TiVFe2 (space group P4/mmm), (001) plane strained biaxially by -1%
functional: GGA-PBEsol
lattice constant a: 2.836 Å
cell parameter along the c axis: 5.852 Å
volumetric mass density: 7.425 g/cc
mean nearest-neighbour distance: 2.464 Å
min. Fe–1NN distance: 2.446 Å
first-shell Fe bond distance (max.): 3.053 Å

Mn3Ni3SbP2 (space group P-6)
functional: GGA-PBE
lattice constant a: 6.124 Å
cell parameter along the c axis: 3.530 Å
volumetric mass density: 7.598 g/cc
mean nearest-neighbour distance: 2.352 Å
min. Sb–1NN distance: 2.433 Å
first-shell Sb bond distance (max.): 2.747 Å

La3AgSiS7 (space group P63), (0001) plane strained biaxially by -0.5%
functional: GGA-PBE
lattice constant a: 10.44 Å
cell parameter along the c axis: 5.859 Å
volumetric mass density: 4.668 g/cc
mean nearest-neighbour distance: 2.437 Å
min. La–1NN distance: 2.919 Å
first-shell La bond distance (max.): 3.730 Å
measured: unstrained La3AgSiS7 (hexagonal, P63): a = 10.39 Å

ordered In0.25Ga0.25Al0.5N (space group Pm)
functional: GGA-PBE
lattice constant a: 5.266 Å
unit-cell edge length b: 3.246 Å
cell parameter along the c axis: 5.684 Å
volumetric mass density: 5.034 g/cc
mean nearest-neighbour distance: 1.937 Å
interaxial angle β in the conventional cell: 90.18 °

AlCu (space group R-3m), [0001] axis strained uniaxially by +2.4%
functional: GGA-PBEsol
lattice constant a: 2.733 Å
cell parameter along the c axis: 12.51 Å
volumetric mass density: 5.575 g/cc
mean nearest-neighbour distance: 2.614 Å
min. Al–1NN distance: 2.614 Å
first-shell Al bond distance (max.): 2.733 Å
measured: unstrained AlCu (body-centered orthorhombic): density = 5.13 g/cm³

NaNbO3 (space group Amm2), -2% uniaxial strain along [010]
functional: GGA-PBEsol
lattice constant a: 3.923 Å
unit-cell edge length b: 5.483 Å
cell parameter along the c axis: 5.700 Å
volumetric mass density: 4.439 g/cc
mean nearest-neighbour distance: 2.014 Å
min. Nb–1NN distance: 1.870 Å
measured: unstrained NaNbO3 (orthorhombic, Pbcm): density = 4.55 g/cm³

Ga2InP3 (space group P3m1), (0001) plane strained biaxially by -0.75%
functional: r2SCAN meta-GGA
lattice constant a: 3.928 Å
cell parameter along the c axis: 9.775 Å
volumetric mass density: 4.414 g/cc
mean nearest-neighbour distance: 2.381 Å
min. In–1NN distance: 2.478 Å
first-shell In bond distance (max.): 2.546 Å

CuAlSi2O6 (space group C2/c)
functional: GGA-PBEsol
lattice constant a: 10.66 Å
unit-cell edge length b: 11.10 Å
cell parameter along the c axis: 5.316 Å
volumetric mass density: 2.928 g/cc
mean nearest-neighbour distance: 1.655 Å
interaxial angle β in the conventional cell: 119.0 °

ordered Mg0.25Cd0.5Zn0.25S (space group P3m1), (0001) plane strained biaxially by +1%
functional: GGA-PBEsol
lattice constant a: 4.039 Å
cell parameter along the c axis: 13.06 Å
volumetric mass density: 3.985 g/cc
mean nearest-neighbour distance: 2.427 Å
min. S–1NN distance: 2.323 Å
first-shell S bond distance (max.): 2.526 Å

MnFe2Ni3 (space group C2/m), [100] axis strained uniaxially by -1%
functional: GGA-PBEsol
lattice constant a: 12.67 Å
unit-cell edge length b: 2.461 Å
cell parameter along the c axis: 4.301 Å
volumetric mass density: 8.958 g/cc
mean nearest-neighbour distance: 2.442 Å
min. Ni–1NN distance: 2.441 Å

RbGaH4 (space group I-4m2)
functional: GGA-PBEsol
lattice constant a: 6.685 Å
volumetric mass density: 2.688 g/cc

ordered Ni2Ge0.25Si0.75 (space group Imm2), external pressure of 6 GPa
functional: GGA-PBEsol
lattice constant a: 3.866 Å
unit-cell edge length b: 9.776 Å
cell parameter along the c axis: 6.702 Å
volumetric mass density: 8.214 g/cc
mean nearest-neighbour distance: 2.292 Å
min. Ni–1NN distance: 2.204 Å

TiWVC2 (space group R3m), (0001) plane strained biaxially by +1.2%
functional: r2SCAN meta-GGA
lattice constant a: 3.047 Å
cell parameter along the c axis: 21.11 Å
volumetric mass density: 9.002 g/cc
mean nearest-neighbour distance: 2.101 Å
min. W–1NN distance: 2.087 Å
first-shell W bond distance (max.): 2.087 Å

Cd4HgS5 (space group I-4m2)
functional: GGA-PBE
lattice constant a: 4.208 Å
cell parameter along the c axis: 29.68 Å
volumetric mass density: 5.122 g/cc
mean nearest-neighbour distance: 2.572 Å
measured: Cd4HgS5 (phase not stated): density = 5.492 g/cm³ (orthorhombic, calculated from X-ray cell)

Co2Pd3Si10 (space group I4/mmm), (001) plane strained biaxially by +0.8%
functional: GGA-PBEsol
lattice constant a: 3.851 Å
cell parameter along the c axis: 29.09 Å
volumetric mass density: 5.528 g/cc
mean nearest-neighbour distance: 2.381 Å
min. Co–1NN distance: 2.294 Å
first-shell Co bond distance (max.): 2.344 Å

Fe2Co (space group Fmmm)
functional: GGA-PBEsol
lattice constant a: 2.791 Å
unit-cell edge length b: 3.978 Å
cell parameter along the c axis: 11.88 Å
volumetric mass density: 8.597 g/cc
mean nearest-neighbour distance: 2.414 Å

Fe4SnGe7 (space group Amm2), -2% biaxial strain in the (100) plane
functional: GGA-PBEsol
lattice constant a: 4.993 Å
unit-cell edge length b: 8.230 Å
cell parameter along the c axis: 8.151 Å
volumetric mass density: 8.432 g/cc
mean nearest-neighbour distance: 2.488 Å
min. Sn–1NN distance: 2.584 Å

rock-salt sodium bromide (space group Fm-3m)
functional: GGA-PBEsol
lattice constant a: 5.934 Å
volumetric mass density: 3.271 g/cc
mean nearest-neighbour distance: 2.967 Å
min. Na–1NN distance: 2.967 Å
first-shell Na bond distance (max.): 2.967 Å
measured: a = 5.95 Å (rock salt, X-ray diffraction), density = 3.2 g/cm³ (cubic, 298 K)

ordered InP0.5Sb0.5 (space group P-4m2)
functional: GGA-PBE
lattice constant a: 4.445 Å
cell parameter along the c axis: 6.315 Å
volumetric mass density: 5.088 g/cc
mean nearest-neighbour distance: 2.684 Å

RuNiSi2 (space group P4/mmm), external pressure of 3 GPa
functional: GGA-PBEsol
lattice constant a: 2.896 Å
cell parameter along the c axis: 5.490 Å
volumetric mass density: 7.789 g/cc
mean nearest-neighbour distance: 2.443 Å
min. Si–1NN distance: 2.420 Å
first-shell Si bond distance (max.): 2.911 Å

ordered Hf0.75Ti0.25N (space group Cmmm), (100) plane strained biaxially by +2%
functional: r2SCAN meta-GGA
lattice constant a: 6.213 Å
unit-cell edge length b: 9.094 Å
cell parameter along the c axis: 3.222 Å
volumetric mass density: 11.66 g/cc
mean nearest-neighbour distance: 2.236 Å
min. Hf–1NN distance: 2.238 Å

diarsenic trisulfide, 2D form
functional: GGA-PBEsol
lattice constant a: 5.857 Å
unit-cell edge length b: 8.516 Å
mean nearest-neighbour distance: 2.270 Å
distance between the outermost atomic planes: 2.552 Å
min. S–1NN distance: 2.266 Å
first-shell S bond distance (max.): 2.292 Å

Sb2SSe2 (space group P3m1), external pressure of 3 GPa
functional: PBE+D3(BJ)
lattice constant a: 3.901 Å
cell parameter along the c axis: 9.271 Å
volumetric mass density: 5.892 g/cc
mean nearest-neighbour distance: 2.750 Å

Ge9Si2C5 (space group Pm)
functional: GGA-PBEsol
lattice constant a: 7.358 Å
unit-cell edge length b: 3.044 Å
cell parameter along the c axis: 11.86 Å
volumetric mass density: 4.844 g/cc
mean nearest-neighbour distance: 1.975 Å
interaxial angle β in the conventional cell: 96.72 °

Ti3NbB4 (space group Pm), -1.2% biaxial strain in the (010) plane
functional: GGA-PBE
lattice constant a: 4.558 Å
unit-cell edge length b: 3.084 Å
cell parameter along the c axis: 6.064 Å
volumetric mass density: 5.449 g/cc
mean nearest-neighbour distance: 2.089 Å
min. Nb–1NN distance: 2.373 Å

GeTi3O8 (space group P312)
functional: r2SCAN meta-GGA
remark: doubtful
lattice constant a: 5.783 Å

LaRhIn (space group P-62m)
functional: GGA-PBE
lattice constant a: 7.694 Å
cell parameter along the c axis: 4.144 Å
volumetric mass density: 8.362 g/cc
mean nearest-neighbour distance: 2.943 Å
measured: a = 7.61, c = 4.129 Å (Fe2P type)

HfTi2N3 (space group I4/mmm), +2.25% biaxial strain in the (001) plane
functional: GGA-PBE
lattice constant a: 3.161 Å
cell parameter along the c axis: 13.00 Å
volumetric mass density: 8.087 g/cc
mean nearest-neighbour distance: 2.103 Å
min. Hf–1NN distance: 2.190 Å
first-shell Hf bond distance (max.): 2.235 Å

ZnSnO2 (space group Pmm2), at 4 GPa
functional: PBE+D3(BJ)
lattice constant a: 5.464 Å
unit-cell edge length b: 5.484 Å
cell parameter along the c axis: 7.790 Å
volumetric mass density: 6.149 g/cc
mean nearest-neighbour distance: 2.061 Å
min. Sn–1NN distance: 2.206 Å

AlGa5P3As3 (space group P3m1), at 4.5 GPa
functional: GGA-PBE
lattice constant a: 3.903 Å
cell parameter along the c axis: 19.13 Å
volumetric mass density: 4.560 g/cc
mean nearest-neighbour distance: 2.373 Å
average Al-site bond length (4 nearest neighbors): 2.385 Å

MoSn2S6 (space group C2/m), -1.2% biaxial strain in the (001) plane
functional: rev-vdW-DF2
lattice constant a: 12.87 Å
unit-cell edge length b: 3.488 Å
cell parameter along the c axis: 8.618 Å
volumetric mass density: 4.591 g/cc
mean nearest-neighbour distance: 2.481 Å
min. Sn–1NN distance: 2.546 Å

scandium orthotantalate (space group Pc), (010) plane strained biaxially by -1%
functional: r2SCAN meta-GGA
lattice constant a: 4.985 Å
unit-cell edge length b: 5.120 Å
cell parameter along the c axis: 5.126 Å
volumetric mass density: 7.452 g/cc
mean nearest-neighbour distance: 1.997 Å
min. Sc–1NN distance: 2.062 Å